First-principles data

| Formula | Symmetry | Method | Remark | Formation energy [eV per atom] |
|---|---|---|---|---|
| Bi4ClI3S4 | Cm | PET-OMat-S+D3(BJ) (machine-learned potential) | - | -0.65 |
| BrCd2ClF4Na2 | I4mm | PBEsol+D3(BJ) | doubtful: it includes the strain energy of another functional's geometry | -2.03 |
| ZrWB4 | Immm | DFT-r2SCAN | - | -0.58 |
| AsN2STi4 | P-6m2 | DFT-r2SCAN | - | -1.62 |
| SnSi5C2 | Amm2 | RPA@r²SCAN | - | 0.38 |
| FeMn2Sn3 | Cmmm | SevenNet-0 (machine-learned potential) | - | -0.03 |
| KAgH2F4 | I422 | PET-MAD-S 1.6 (machine-learned potential) | - | -1.93 |
| C2Cs2Pt | P-3m1 | DFT (LDA) | doubtful: it includes the strain energy of another functional's geometry | -0.03 |
| AgBaPd2Pt2 | Imm2 | DFT-HSE06 | - | -0.41 |
| Co4HfV3 | Im-3m | DFT-HSE06 | - | -0.32 |
| Al4AsSb3 | P2_1 | DFT (LDA) | doubtful: it includes the strain energy of another functional's geometry | -0.13 |
| CN3TaTi3 | P4/mmm | DFT-r2SCAN | - | -1.59 |
| La4Sc | R-3m | rMS-RPBEl | - | 0.04 |
| LaBiO4 | C2/c | DFT (LDA) | doubtful: it includes the strain energy of another functional's geometry | -2.35 |
| Ga2MgSSeTe2 | P1 | BEEF-vdW | - | -0.68 |
| Zr2CuZn6 | P6/mmm | DFT-PBEsol | - | -0.17 |